DFT results

When OsNa3H7 [P4_2/mnm] is calculated with DFT-r2SCAN, the E_g (r2SCAN, no SOC) is 3.03 eV. When huangite (CaAl6S4O28H12) is calculated with DFT-r2SCAN, the E_g (r2SCAN, no SOC) is 6.70 eV.